Simulation summary

TPSS predicts that MgScGaO$_{4}$ [R3m] (uniaxial [0001] strain of +3%) (remark: doubtful) has a harmonic average of the effective mass of holes over crystal directions of 2.529 m0.
GGA-PBE gives Y$_{2}$GaInN$_{4}$ [I$\bar{4}$m2] a harmonic average of the effective mass of holes over crystal directions of 0.822 m0.
GGA-PBE predicts that raspite (lead tungsten oxide) [P2$_{1}$/c] (uniaxial [100] strain of +0.5%) has a harmonic average of the effective mass of holes over crystal directions of 0.769 m0, a total energy per atom referenced to zero strain of 0.014 meV per atom and a tension-positive uniaxial stress of 0.233 GPa.
GGA-PBEsol gives TaVO$_{5}$ [P2$_{1}$/m] (biaxially strained by +1.5% in the (010) plane) a harmonic average of the effective mass of holes over crystal directions of 2.571 m0, a total energy per atom referenced to zero strain of 4.344 meV per atom and an average in-plane normal stress (+ tensile, − compressive) of 3.739 GPa.
DFT-LDA predicts that Li$_{2}$BiSbO$_{6}$ [R3] (biaxially strained by -0.8% in the (0001) plane) (remark: doubtful) has a harmonic average of the effective mass of holes over crystal directions of 3.304 m0.
RPBE predicts that Ba$_{2}$LiScO$_{4}$ [P4/mmm] (ε$_{biax}$ = +1% in the (001) plane, all other strains zero) has a harmonic average of the effective mass of holes over crystal directions of 1.010 m0.
GLLB-SC predicts that MgCdZnS$_{3}$ [P3m1] has a harmonic average of the effective mass of holes over crystal directions of 0.591 m0.
TPSS predicts that tetragonal lead(II) titanate [P4mm] (uniaxial [110] strain of +1.6%) has a harmonic average of the effective mass of holes over crystal directions of 0.472 m0.